{"formula": "4H-SiC", "case": "Si-site vanadium next to C-site P, 4H polytype, charge +1, spin 1/2, on the quasi-cubic site of C and the quasi-cubic site of Si, about Cs symmetry, nucleus: Si with 4 C at 1.86 to 1.89 Å, 3.22 Å from the atom with the most spin, mean of 2 alike", "xc": "r2SCAN on HSE06 geometries", "remark": "the isotropic part lacks core polarization", "isotropic ²⁹Si hyperfine coupling a [MHz]": -10.7, "axial ²⁹Si hyperfine coupling b (A∥ = a + 2b) [MHz]": -0.95}
{"formula": "quartz (SiO2)", "sg": "#154", "case": "Si-site Ir (IrSi), charge -2, spin 1/2, about C1 symmetry, nucleus: Si with 4 O at 1.58 to 1.64 Å, 3.04 Å from the atom with the most spin", "xc": "DD-PBE0 on HSE06 geometries", "remark": "the isotropic part lacks core polarization", "isotropic ²⁹Si hyperfine coupling a [MHz]": 3.75, "axial ²⁹Si hyperfine coupling b (A∥ = a + 2b) [MHz]": -0.85}
{"formula": "diamond cubic Si", "case": "Se–Ge defect pair (SeSi–GeSi), charge +1, spin 1/2, about C3v symmetry, nucleus: Si with 4 Si at 2.35 to 2.36 Å, 9.96 Å from the atom with the most spin, mean of 3 alike", "xc": "r2SCAN on HSE06 geometries", "remark": "probably depends on the cell's size; the isotropic part lacks core polarization", "isotropic ²⁹Si hyperfine coupling a [MHz]": -12.8, "axial ²⁹Si hyperfine coupling b (A∥ = a + 2b) [MHz]": -0.41}
{"formula": "β-Si3N4", "sg": "P63/m", "case": "C on Si's site next to Hf on Si's site, charge -3, spin 1/2, about C1 symmetry, nucleus: Si with 4 N at 1.70 to 1.74 Å, 2.6 Å from the atom with the most spin", "xc": "DD-PBE0 on HSE06 geometries", "remark": "the isotropic part lacks core polarization", "isotropic ²⁹Si hyperfine coupling a [MHz]": -92.4, "axial ²⁹Si hyperfine coupling b (A∥ = a + 2b) [MHz]": -3.89}
{"formula": "sapphire (Al2O3)", "case": "Si–Hf defect pair (SiAl–HfAl), charge -1, spin 1/2, about C3 symmetry, nucleus: Si with 3 O at 1.87 Å, part of the defect and with the most spin", "xc": "PBEsol on HSE06 geometries", "remark": "this charge is never the stable one; the isotropic part lacks core polarization", "isotropic ²⁹Si hyperfine coupling a [MHz]": -743, "axial ²⁹Si hyperfine coupling b (A∥ = a + 2b) [MHz]": -55.8}
{"formula": "ZrSiO4", "sg": "I41/amd", "case": "Al on Si's site next to interstitial H, charge -1, spin 1/2, about C1 symmetry, nucleus: Si with 4 O at 1.62 to 1.63 Å, 2.98 Å from the atom with the most spin", "xc": "HSE06", "remark": "this charge is never the stable one; the isotropic part lacks core polarization", "isotropic ²⁹Si hyperfine coupling a [MHz]": -1.18, "axial ²⁹Si hyperfine coupling b (A∥ = a + 2b) [MHz]": -0.43}
{"formula": "wurtzite AlN", "case": "vacancy–Si defect pair (VAl–SiAl), charge 0, spin 1, about C1 symmetry, nucleus: Si with 4 N at 1.69 to 1.80 Å, part of the defect, 5.01 Å from the atom with the most spin", "xc": "DD-PBE0 on HSE06 geometries", "remark": "the isotropic part lacks core polarization", "isotropic ²⁹Si hyperfine coupling a [MHz]": 0.70, "axial ²⁹Si hyperfine coupling b (A∥ = a + 2b) [MHz]": -0.20}
{"formula": "zinc blende SiGe", "case": "vacancy–Sn defect pair (VSi–SnGe), an ordered alloy, charge +1, spin 1/2, about Cs symmetry, nucleus: Si with 4 Ge at 2.40 Å, 6.09 Å from the atom with the most spin, mean of 2 alike", "xc": "DD-PBE0 on HSE06 geometries", "remark": "sensitive to the k-mesh; the isotropic part lacks core polarization", "isotropic ²⁹Si hyperfine coupling a [MHz]": -6.07, "axial ²⁹Si hyperfine coupling b (A∥ = a + 2b) [MHz]": -1.84}
{"formula": "hafnon (HfSiO4)", "case": "Ti–Al defect pair (TiHf–AlSi), charge 0, spin 1/2, about Cs symmetry, nucleus: Si with 4 O at 1.61 to 1.64 Å, 3.88 Å from the atom with the most spin", "xc": "DD-PBE0 on HSE06 geometries", "remark": "the isotropic part lacks core polarization", "isotropic ²⁹Si hyperfine coupling a [MHz]": 1.25, "axial ²⁹Si hyperfine coupling b (A∥ = a + 2b) [MHz]": -0.22}
{"formula": "Si2N2O", "sg": "Cmc21", "case": "P on Si's site next to P on Si's site, charge +1, spin 1/2, about C1 symmetry, nucleus: Si with 1 O at 1.61 Å and 3 N at 1.71 to 1.75 Å, 3.01 Å from the atom with the most spin", "xc": "HSE06", "remark": "this charge is never the stable one; the isotropic part lacks core polarization", "isotropic ²⁹Si hyperfine coupling a [MHz]": -16.5, "axial ²⁹Si hyperfine coupling b (A∥ = a + 2b) [MHz]": -1.65}
{"formula": "HfO2", "sg": "#29", "case": "Si–Si defect pair (SiHf–SiHf), charge +1, spin 1/2, about C1 symmetry, nucleus: Si with 5 O at 1.69 to 1.81 Å, part of the defect, 1.81 Å from the atom with the most spin", "xc": "r2SCAN on HSE06 geometries", "remark": "a lower, rearranged state exists; the electron may be partly the host's own; the isotropic part lacks core polarization", "isotropic ²⁹Si hyperfine coupling a [MHz]": 30.0, "axial ²⁹Si hyperfine coupling b (A∥ = a + 2b) [MHz]": -0.33}